Simulation summary

At the r2SCAN+rVV10 level, an In atom (in C2H6In; bonded to 2 C, and to Ge of the surface) of reacted InMe3 (split into C2H6In (on Ge) and CH3 (on Ge)) on (2×1)-reconstructed Ge(100) surface with each dimer atom capped by one H (adsorbate coverage of 0.78 per nm²) (remark: other products may be lower) shows an In–C bond length of 2.17 angstrom, an In–Ge bond length to the surface of 2.63 angstrom and a height above the topmost non-hydrogen atom of the adsorbate-free surface of 2.7 angstrom.